Calculated properties

crystal & symmetry & method & remark & result \\
\hline
Cr2SiO4 & Fddd, orthorhombic & r²SCANh & - & largest site-resolved magnetic moment 2.98 μ_B; volume magnetization μ0M 0.00 T; energy advantage of parallel spin alignment over the best alternative arrangement -167 meV per magnetic atom \\
NiTmO3 & Pnma, orthorhombic & r2SCAN meta-GGA & 4f moments left out & largest site-resolved magnetic moment 1.32 μ_B; volume magnetization μ0M 0.23 T; energy advantage of parallel spin alignment over the best alternative arrangement 12 meV per magnetic atom \\
EuTl3 & P63/mmc & r2SCAN meta-GGA & - & largest site-resolved magnetic moment 6.91 μ_B; volume magnetization μ0M 0.00 T; magnitude of the spin polarisation P at the Fermi energy 0.00 %; energy advantage of parallel spin alignment over the best alternative arrangement -13 meV per magnetic atom \\
CrMnCsF6 & Imma, orthorhombic & r²SCAN+U & - & largest site-resolved magnetic moment 4.21 μ_B; volume magnetization μ0M 0.00 T; energy advantage of parallel spin alignment over the best alternative arrangement -4 meV per magnetic atom \\